Simulation summary

1. SrCa3O4 (space group R-3m, No. 166): DFT (r2SCAN) bulk modulus 110 GPa
2. AgPbF6 (space group P-1, No. 2): DFT (r2SCAN) density 5.82 g/cm³, energy above competing phases 2 meV/atom, cohesive energy 3.12 eV/atom
3. Cr3Al (space group R-3m, No. 166): DFT (r2SCAN) largest atomic moment 2.49 μB, magnetisation 0.00 T, lead of parallel spins over the best other order -274 meV per magnetic atom
4. Sr4Ti3Nb2O15 (space group R-3m, No. 166): hybrid DFT (HSE06) calculated band gap 3.16 eV